Simulation summary

With r²SCAN, we obtain for GeC (R-3m) a net spin moment of 0.00 μB per atom. With r2SCAN+rVV10, we obtain for K2PdCl4 (P4/mmm) a hole effective mass in the heaviest direction of 24.12 mₑ, a splitting between the top two valence bands at the VBM of 0.41 eV, a minimum interband spacing to the next-higher band over near-edge electron states of 4.36 eV, a minimum energy spacing between the highest and second-highest valence bands near the band edge of 0.02 eV, a maximum electron or hole effective mass over all directions of 24.12 mₑ and a maximum DOS mass md* of the two carrier types of 6.12 mₑ. Calculations on NaGaO2 (R-3m) with r²SCAN yield a calculated direct gap Eg^dir of 4.22 eV. With r²SCAN, we obtain for Si2CN2H2 (Cmc2_1) a V/N of 9.2 Å³ per atom. With r2SCAN+U, we obtain for Li2NiF6 (P-31m) an enthalpy of formation of -2.31 eV atom⁻¹. With r²SCAN, we obtain for Li2Ag5In (P4/mmm) a volumetric mass density of 8.09 g cm⁻³, a formation energy ΔEcp relative to the most competing phases of 20 meV per atom, an E_coh of 2.64 eV atom⁻¹ and a density of states at the Fermi energy of 0.29 per eV per atom. Calculations on BaIn4I6 (I4/mmm) with r2SCAN+rVV10 yield an enthalpy of formation of -0.90 eV atom⁻¹. With r2SCAN+rVV10, we obtain for Hg3ZrTe2Br6 (P6_3mc) (no spin) an enthalpy of formation of -0.91 eV atom⁻¹.